CsAlCl4(100) slab (Pnma), 5.8 Å slab | HSE06 | IP 8.5 eV
Sc4PS4 (I4/m) | r²SCAN | volume 20 Å^3/atom